Q: What does DFT-r2SCAN give for Nb$_2$RhO$_6$ (P4$_2$/mnm, no. 136)?
A: The formation energy is -2.33 eV atom⁻¹.

Q: What does DFT-r2SCAN give for the (114) surface of Ti4AgGa7Al4 (Pmmm)?
A: The vacuum work function is 4.29 eV.

Task: estimate the r2SCAN+rVV10 result for CdCuLiGeSe$_2$S$_2$ (Pmn2$_1$, no. 31).
Answer: K$_0$ 51 GPa

Task: estimate the DFT-r2SCAN result for Sn$_3$Ga$_2$Ca$_3$O$_{12}$ (I4$_1$/acd, no. 142).
Answer: magnetic moment per atom 0.00 μB/atom

Q: What does derived from HSE06, and from the study of a defect (r2SCAN, against HSE06's band edges) give for B on the Si site in Ga$_{11}$Ca$_{12}$Si$_{12}$AsN$_{36}$ (P1, no. 1)?
A: The energy separation between the dopant's acceptor level and the closer band edge is 1.55 eV.

Q: What does r2SCAN+rVV10 give for WSn$_2$Cs$_2$N$_4$ (R$\bar{3}$, no. 148)?
A: The formation energy is -0.36 eV atom⁻¹.

Task: estimate the DFT-HSE06 result for Ga$_6$Mg$_5$O$_{14}$ (Cmc2$_1$, no. 36).
Answer: theoretical smallest valence-to-conduction band separation at the same k-point 4.46 eV

Task: estimate the DFT-r2SCAN result for NbCoSi2 (Pbam) (remark: the magnetic order is undecided).
Answer: magnetic moment per atom 0.06 μB/atom